{"formula": "hexagonal AlN (aluminum nitride)", "sg": "P63mc, hexagonal", "case": "wurtzite phase, tensile loading in the [0001] direction under 4 GPa constant confining pressure, remaining stresses relaxed, stress and strain measured from the hydrostatically compressed state", "xc": "r2SCAN", "separation of the aluminum–nitrogen neighbours most extended by the load at 12.5% applied tensile strain [Å]": 2.068, "separation of the aluminum–nitrogen neighbours most extended by the load at 15% applied tensile strain [Å]": 2.135, "separation of the aluminum–nitrogen neighbours most extended by the load at 17.5% applied tensile strain [Å]": 2.224, "separation of the aluminum–nitrogen neighbours most extended by the load at 18.8% applied tensile strain [Å]": 2.275, "separation of the aluminum–nitrogen neighbours most extended by the load at 20% applied tensile strain [Å]": 2.331}